Calculated properties

At the r2SCAN+SOC level, MoReS4 (Pm) shows a calculated band gap of 0.00 eV.